Simulation summary

AlAu3Y4 (Pmm2) was studied in DFT-r2SCAN, where its lattice parameter a equals 3.775 Å, its lattice constant b equals 4.570 Å and its c lattice constant equals 11.17 Å. Within DFT-r2SCAN, a neutral As vacancy in La6Sb3As2Te (C2/m) (36-atom cell, from the pure elements) is found to have a ΔE_f of 4.30 eV. AgCo2Ir (R-3m) was studied in PET-OMat-S (machine-learned potential), where its K_0 equals 171 GPa. PbCd2Se3 (C2/c) was studied in DFT-HSE06, where its enthalpy of formation equals -0.60 eV per atom. the Pt3TiSi6 (11-20) surface (P3m1) (slab thickness = 3.8 Å) was studied in DFT-PBEsol, where its surface energy equals 1.44 J/m². SnLa2BaO6 (P2_1/c) was studied in DFT-PBEsol, where its calculated max. energy gap near E_F equals 3.486 eV and its calculated electronic gap between occupied and empty levels equals 3.486 eV. In3Hg2Ag3Te4Se4 (P2) was studied in DFT-PBEsol, where its enthalpy of formation equals -0.25 eV per atom. Within DFT (LDA), a neutral cadmium-on-magnesium antisite defect (Cd_Mg) in ordered CsMg0.5Cd0.5Bi (P-4m2) (24-atom host supercell, chemical potentials taken from the elemental phases) (remark: doubtful: it includes the strain energy of another functional's geometry) is found to have a ΔE_f of 0.83 eV. Within DFT-r2SCAN, Cu3FeHf4 (Pmmm) is found to have a lattice parameter a of 3.138 Å, a lattice constant b of 4.567 Å and a c lattice constant of 9.100 Å. Within r2SCAN+D3(BJ)-ATM, the ordered Sc0.2In0.6Ga0.2N (100) surface (Imm2) (slab thickness = 5.2 Å) (remark: doubtful: the cells may differ in a second way, such as a distortion that only some of them made, so their differences needn't come from the stated change) is found to have an ionisation energy of 4.41 eV. D019 PtCo3 was studied in r2SCAN+SOC, where its total magnetic moment per atom equals 1.50 μ_B/atom. Aluminum-site iron (Fe_Al) (site 1 of 2) in Al2CaO4 (P2_1/m) (1 out of 8) was studied in PBEsol+SOC, where its total magnetization of the cell equals 4.995 Bohr magnetons, its largest atomic spin magnetic moment equals 3.963 Bohr magnetons and its maximum magnitude of the site-projected orbital moment equals 0.018 Bohr magnetons.